Ti2Ge in P63/mmc; r2SCAN+rVV10, Reuss's bound at 300 K; r2SCAN Reuss-averaged bulk modulus at room temperature 134.7 GPa
BaSnSb2 in No. 62; r2SCAN+rVV10; shear modulus G 11 GPa; elastic modulus (E) 30 GPa
Rb3Au3P2 in No. 166; r2SCAN+rVV10; net magnetization 0.00 μB per atom
CaCu4As2 in No. 166; rev-vdW-DF2; density ρ 6.62 g/cm³; E_hull (compound itself excluded from the hull) 18 meV atom⁻¹; total DOS at the Fermi energy 0.19 per eV per atom
Y4PtGa3 in No. 44; r2SCAN; net magnetization 0.00 μB per atom
(010) CsZnI3 surface in No. 36; r2SCAN+rVV10; ionization potential 6.13 eV
ordered Mg0.5Zn0.5S in No. 33, temperature: 300; r2SCAN+rVV10; κL,c(300 K) from DFT (r2SCAN) + phonon BTE 13.69 W/m-K
Sr4Ta2O9 in No. 165; r2SCAN; clamped-ion permittivity ε∞ computed with the r2SCAN functional 3.56
CdI2-type TiTe2; vdW-DF3-opt2; E_form -0.71 eV atom⁻¹; vs experiment: formation enthalpy -50.9 kcal/mol
BeInGaSe4 in No. 82; r2SCAN; pressure coefficient of the mean refractive index 12.12 10⁻³ per GPa; maximum stress-optic coefficient 23.4 per TPa; maximum acousto-optic figure of merit M2 for longitudinal waves 16.71 10⁻¹⁵ s³/kg; highest value of the Brillouin figure n⁷p²/(ρv) 491.6 10⁻⁹ m² s/kg
pre-perovskite PbTiO3; r2SCAN; shear modulus G 42 GPa; elastic modulus (E) 105 GPa; vs experiment: PbTiO3 (P4mm): Young's modulus 81 GPa (298 K)
Th4B2C4O in C2/m, (10-1) surface; r2SCAN; WF 2.32 eV
(110) Pr2Rh2Cu surface in No. 64; r2SCAN; WF 3.23 eV
AgInTeSe in No. 24; AMSET without the carriers' screening of phonons (r2SCAN's bands fitted to HSE06's, with spin-orbit coupling); μe (n = 10¹⁹ cm⁻³, 600 K, AMSET) 231 cm² V⁻¹ s⁻¹
Sr2Ag2ZrS5 in C2/m; HSE06 with spin-orbit coupling where it matters, at 300 K; valence-band DOS effective mass md* from HSE06 0.71 m_0
LuNi2 Laves phase in No. 227; r2SCAN; compression modulus 144 GPa